formula & system & functional & remark & result \\
\hline
bare Ru(0001) surface & tetrakis(dimethylamido)hafnium adsorbed on a full inhibitor layer of p-toluidine (bound by toluidine → C7H8N* + ½ H2; 1.9 per nm²), less one molecule per cell,, supercell area of 1.57 nm² & transition-state theory on r2SCAN+rVV10 & not checked against measurements; with estimated vibrations & kB T² d ln k_des/dT for molecular desorption at 250 °C 2.50 eV; log10 of the desorption prefactor of the molecularly adsorbed species in s⁻¹ at 250 °C 23.6; log10(k_des/s⁻¹) for molecular desorption at 150 °C -6.2; log10(k_des/s⁻¹) for molecular desorption at 250 °C -0.5; log10(k_des/s⁻¹) for molecular desorption at 350 °C 3.4 \\
W(110), with half a layer of O in threefold hollows (2×1) & bis(ethylcyclopentadienyl)ruthenium adsorbed on a full inhibitor layer of aniline (bound by aniline → C6H6N* + ½ H2; 3.5 per nm²), less one molecule per cell,, 1.70 nm² cell & transition-state theory on optB88-vdW//r2SCAN+rVV10 & not checked against measurements; with estimated vibrations & kB T² d ln k_des/dT for molecular desorption at 250 °C 1.27 eV; log10(k_des/s⁻¹) for molecular desorption at 150 °C 3.1; log10(k_des/s⁻¹) for molecular desorption at 250 °C 6.0; log10(k_des/s⁻¹) for molecular desorption at 350 °C 7.9 \\
non-crystalline HfO2 with an areal fluorine density of 6.7 atoms nm⁻² & MoCl5 adsorbed, supercell area of 1.19 nm² & transition-state theory on rev-vdW-DF2//r2SCAN+rVV10 & not checked against measurements; one patch of a glass that a learned potential made; the slab has a lower form & kB T² d ln k_des/dT for molecular desorption at 250 °C 1.23 eV; log10(k_des/s⁻¹) for molecular desorption at 150 °C 3.2; log10(k_des/s⁻¹) for molecular desorption at 250 °C 6.0; log10(k_des/s⁻¹) for molecular desorption at 350 °C 7.9; log10(k_des/s⁻¹) for molecular desorption at 450 °C 9.2 \\
amorphous SiO2 with 4.1 OH/nm² & dicarbonyl(methylcyclopentadienyl)(nitrosyl)molybdenum adsorbed on a full inhibitor layer of (dimethylamino)trimethylsilane (bound by SiMe3(NMe2) + H* → SiC3H9* + C2H7N; 2.8 per nm²), less one molecule per cell,, supercell area of 1.45 nm² & transition-state theory on rev-vdW-DF2//r2SCAN+rVV10 & not checked against measurements; one patch of a glass that a learned potential made; the slab has a lower form; with estimated vibrations & kB T² d ln k_des/dT for molecular desorption at 250 °C 0.54 eV; log10(k_des/s⁻¹) for molecular desorption at 150 °C 11.4; log10(k_des/s⁻¹) for molecular desorption at 250 °C 12.7 \\